Calculated properties

Rb₂HgPb (Cmcm, #63); r²SCAN; ΔHf -0.3 eV atom⁻¹
ordered LaPd₂Ge₁.₅Si₀.₅ (P4̄m2, #115); r²SCAN; ΔHf -0.9 eV atom⁻¹
Ge₃P₄ (P4̄3m, #215); r²SCAN; ΔHf 0.0 eV atom⁻¹
ordered Zr₀.₂₅Ti₀.₇₅Se₂ (R3̄m, #166); r2SCAN+rVV10; ΔHf -1.3 eV atom⁻¹